Calculated properties

Crystal & System & Theory & Remark & net Hf atom uptake per ALD cycle at 400 °C [atoms/nm²] & net Si atom uptake per ALD cycle at 400 °C [atoms/nm²] \\
\hline
thermal ALD of HfSi on Si-terminated HfSi(210) (axes b < c < a) from Hf(CH3O)(MeCp)2(CH3), then SiHCl3, then H2 & doses: 10 Pa for 2 s then 100 Pa for 10 s then 100 Pa for 10 s, with 5 s purges & a mean-field microkinetic model on rev-vdW-DF2 (worse than guessing on published processes) & this model missed its lab check; the model has no sink for the precursor's carbon, so any that stays limits growth; some by-products' volatility is assumed; no growth of HfSi, with solid HfO2 favoured; that may be false, as this functional puts deposition too far uphill & 0.00 & 0.00 \\